DFT results

At the DFT-PBE level, the (11-20) face of LiMgH3 (R3c) (7.4 Å film) shows a distance between the film's outermost nuclei of 7.021 Å and a shortest distance between two atoms of 1.809 Å.
According to optB86b-vdW, a neutral Hf-on-Ti antisite in a sheet of HfTiS4 (36-atom cell) has an ionization potential of 6.25 eV.
At the DFT-PBE level, the (11-20) face of ZrNbN2 (P-6m2) (6.1 Å film) shows a density of states within about 0.2 eV of the Fermi level of 0.552 states/eV per atom.
At the DFT (LDA) level, the (100) face of MgSb2O6 (P42/mnm) (9.5 Å film) shows an ionization potential of 8.48 eV.
At the DFT (r2SCAN) level, the (10-10) surface of HfZr2CN2 (P-3m1) (8.4 Å film) shows a work function of 3.63 eV.
At the DFT-PBEsol level, a slab model of the (001) surface of NiGe (about 9 Å thick) (remark: doubtful) shows a density of states within about 0.2 eV of the Fermi level of 0.490 states/eV per atom.
At the DFT-PBEsol level, Sc8AlInN10 (P4/m) shows a calculated band gap of 0.53 eV.
According to DFT (r2SCAN), Al6P2Sb3As (Cm) has a mean distance from As to its 4 nearest neighbours of 2.488 Å and a mean distance from Sb to its 4 nearest neighbours of 2.640 Å.
According to HSE06@PBE, the (11-20) face of Li2BiNbO6 (R-3) (5.3 Å film) has an ionization potential of 8.00 eV.
According to DFT (r2SCAN), HfZrS4 (Pc) has a static dielectric constant of 22.4.
According to rev-vdW-DF2, the (0001) face of beta-Sn3N4 (3.4 Å film) (remark: doubtful: it includes the strain energy of another functional's geometry) has a surface energy of 1.07 J/m².
At the DFT-PBEsol level, MgV2O6 (Amm2) shows a calculated band gap of 1.88 eV.
According to PBE+D3(BJ), a nanosheet of Bi4SSe5 (C2/m) (1 layer) has a calculated smallest direct gap of 1.292 eV.
At the DFT-PBE level, Zr substituting for Sc in ScHf3 (P63/mmc) (1 in 6) shows a substitution energy of -0.02 eV.
According to DFT-PBEsol, the (11-20) face of In4NAs3 (R3m) (8.1 Å film) has an ionization potential of 4.98 eV.
At the DFT-PBEsol level, Nb-site Ta (TaNb) (site 1 of 3) in WNb3 (Pmmm) (under -0.8% of biaxial strain in the (100) plane ({110} on the underlying cubic axes), 4.17% Ta) shows a lattice constant a of 3.211 Å, a lattice constant b of 4.538 Å, a lattice constant c of 4.624 Å, a mean distance from the doped site to its 8 nearest neighbours of 2.803 Å and a change in volume per atom of -0.052 %.
According to optB88-vdW, Ti substituting for Nb in TaNbAsP (Imm2) (11.1% Ti) has a density of states within about 0.4 eV of the Fermi level of 0.260 states/eV per atom.
At the DFT-PBEsol level, a neutral Mg interstitial in MgRuSn4 (I4/mcm) (24-atom cell, from the pure elements) (remark: doubtful: it includes the strain energy of another functional's geometry) shows a formation energy of 1.92 eV.
According to DFT (r2SCAN), Ga5P2Sb3 (Imm2) has a density of 5.139 g/cm³, a mean distance to the nearest neighbour of 2.457 Å, a lattice constant a of 4.148 Å, a lattice constant b of 20.66 Å, a lattice constant c of 5.849 Å and a mean distance from Ga to its 4 nearest neighbours of 2.540 Å.
At the vdW-DF-cx level, Bi-site Se (SeBi) in half-Heusler YNiBi (1 in 8) (remark: doubtful: it includes the strain energy of another functional's geometry) shows a substitution energy of -0.08 eV.
According to MACE-MPA-0 (machine-learned potential), Rh2Cu3Al5 (Cm) has a volume of 14.5 Å³ per atom.
In experiments on SiO2 (alpha quartz, P3121), the formation enthalpy is -910.94 kJ/mol, or -3.1471 eV/atom. At the SevenNet-0+D3(BJ) (machine-learned potential) level, orthorhombic tridymite (SiO2) (C2221) shows a formation energy of -2.85 eV per atom.
As measured, HfP (P63/mmc) has a = 3.65 Å (hexagonal). At the DFT (r2SCAN) level, TiP-type HfP (P63/mmc) shows a lattice constant a of 3.665 Å and a lattice constant c of 12.35 Å.
According to DFT-PBE, the (111) face of face-centered cubic Au (4.7 Å film) (remark: doubtful) has a density of states within about 0.2 eV of the Fermi level of 0.303 states/eV per atom.
According to DFT (r2SCAN), Cd substituting for Ga in InGaPSb (R3m) (1 in 7) has a density of states within about 0.4 eV of the Fermi level of 0.133 states/eV per atom.
According to DFT (LDA), Ag substituting for Ru in TaRu2Al (P4/mmm) (1 in 16) (remark: doubtful: it includes the strain energy of another functional's geometry) has a substitution energy of 2.20 eV.
At the DFT-PBEsol level, the (001) face of FeB (Pnma) (4.0 Å film) shows a mean distance to the nearest neighbour of 1.861 Å, a distance between the film's outermost nuclei of 2.857 Å and a shortest distance between two atoms of 1.676 Å.
According to HSE06@PBE, the (11-20) surface of MgGeN2 (P3m1) (4.8 Å film) has an ionization potential of 6.08 eV.
In experiments on GaSe (phase not stated), the ionisation energy is 5.4 eV. According to rev-vdW-DF2, a sheet of δ-GaSe (P63mc) (3 layers) has an ionization potential of 5.50 eV.
At the DFT-PBEsol level, the (110) face of MoReS2Te2 (Imm2) (5.0 Å film) shows a work function of 4.77 eV.
According to rev-vdW-DF2, Ge-site Bi (BiGe) (site 2 of 2) in ScGe2SbTe5 (P3m1) (1 in 8) has a lattice constant a of 4.239 Å, a lattice constant c of 17.12 Å, a mean distance from the doped site to its 6 nearest neighbours of 3.134 Å and a change in volume per atom of 1.517 %.
At the DFT (r2SCAN) level, the (10-10) face of NiAs-type VP (13.4 Å film) shows a density of states within about 0.2 eV of the Fermi level of 0.842 states/eV per atom.